First-principles data

Q: What does PET-MAD-S 1.6 (machine-learned potential) give for ordered PbS0.25Se0.75 (space group #74)?
A: The formation energy is -0.69 eV atom⁻¹.

Q: What does PET-MAD-S 1.6 (machine-learned potential) give for CdSb2 (space group P21/m)?
A: The formation energy is 0.05 eV atom⁻¹.

Task: estimate the GGA-PBEsol result for HfPtS2Se2 (space group #44).
Answer: formation energy -0.90 eV atom⁻¹

Task: estimate the GGA-PBE result for SnBiSbS4 (space group #119) (remark: doubtful: it includes the strain energy of another functional's geometry).
Answer: formation energy -0.25 eV atom⁻¹